KFe3GeO7 (P3) was studied in DFT (r2SCAN), where its magnetic moment per atom equals 0.42 μB/atom.
Rb3LuBr6 (R-3c) was studied in DFT (PBE), where its magnetic moment per atom equals 0.00 μB/atom.
Within r²SCAN+U+rVV10, Cs3W2NCl10 (I4/mmm, No. 139) (remark: the magnetic order is undecided) is found to have a magnetic moment per atom of 0.00 μB/atom.
Within DFT (r2SCAN), CdSbO2F (P4/nmm, No. 129) is found to have a magnetic moment per atom of 0.00 μB/atom.
Within DFT (r2SCAN), NiMoF6 (R-3, No. 148) is found to have a magnetic moment per atom of 0.00 μB/atom.
Within DFT (r2SCAN), RbGd2Cl7 (Cmmm) is found to have a magnetic moment per atom of 0.00 μB/atom.
Within DFT (r2SCAN), SrTi2Sb2O (P4/mmm, No. 123) is found to have a magnetic moment per atom of 0.00 μB/atom.
KTlCl2 (Fd-3m, No. 227) was studied in r²SCAN+rVV10, where its magnetic moment per atom equals 0.00 μB/atom.
RbCu3O4 (P4/mmm, No. 123) was studied in r²SCAN+rVV10, where its magnetic moment per atom equals 0.00 μB/atom.
Within DFT (r2SCAN), BaMgThO4 (Cmc21) is found to have a magnetic moment per atom of 0.00 μB/atom.
BaSrBiFeO6 (F-43m, No. 216) was studied in r²SCAN+U, where its magnetic moment per atom equals 0.00 μB/atom.
Within DFT (r2SCAN), Li3Sc2S4Cl (R-3m, No. 166) is found to have a magnetic moment per atom of 0.00 μB/atom.
Within DFT (PBE), Ni3Sn (P63/mmc) is found to have a magnetic moment per atom of 0.00 μB/atom.
Within r²SCAN+U, LiMnVO5 (C2, No. 5) is found to have a magnetic moment per atom of 0.00 μB/atom.
Within DFT (r2SCAN), NaTl2ScF6 (Fm-3m) is found to have a magnetic moment per atom of 0.00 μB/atom.
LiTlCa2O4 (I4/mmm, No. 139) was studied in DFT (r2SCAN), where its magnetic moment per atom equals 0.00 μB/atom.